Computed values

Task: estimate the r2SCAN + SOC result for VCuAu₂ intermetallic (P4/mmm).
Answer: MAE density -0.86 MJ/m³ and magneto-crystalline anisotropy energy E_MCA -0.33 meV per magnetic atom

Task: estimate the r2SCAN+rVV10 result for BaSn₂S₅ (barium tin sulfide) (Pccn).
Answer: energy separation ΔE to the next valence band 0.00 eV